formula; symmetry; system; theory; remark; defect formation enthalpy ΔHf [eV]
monoclinic ordered In₀.₈Ga₀.₂P₀.₂Sb₀.₈; Cm; neutral Sb-site vacancy (site 4 of 4), 30-atom cell, from the pure elements; PBEsol; -; 2.37
tetragonal ordered LiIn₀.₅Al₀.₅Se₂; I4̄2m; neutral Al-on-Li antisite defect, 40-atom cell, from the pure elements; r2SCAN; -; 3.14
BaSc2Pt2; I4/mmm; neutral Sc vacancy, 25-atom cell, from the pure elements; PET-MAD-S 1.6 (machine-learned potential); -; 1.72
YSc2Pt9; P4/mmm; neutral Pt vacancy (site 3 of 4), 24-atom cell, from the pure elements; HSE06; doubtful: it includes the strain energy of another functional's geometry; 2.46
trigonal Sn₂Al₃CoLa₃; P31m; neutral Sn-site vacancy, 27-atom cell, from the pure elements; LDA; doubtful: it includes the strain energy of another functional's geometry; 2.30
rhombohedral Ir₃La₈Te₄Se; R3̄m; neutral native La interstitial, 32-atom cell, from the pure elements; r2SCAN; -; 2.59
trigonal Sn₃CuAu₂; P312; neutral Cu-on-Au antisite defect (next to 2 Cu and 6 Sn), 36-atom cell, from the pure elements; SevenNet-l3i5 (machine-learned potential); -; 0.38
SrLa2Ag; P4mm; neutral La vacancy (next to 4 Ag, 8 La and 1 Sr), 32-atom cell, from the pure elements; HSE06; doubtful: it includes the strain energy of another functional's geometry; 1.29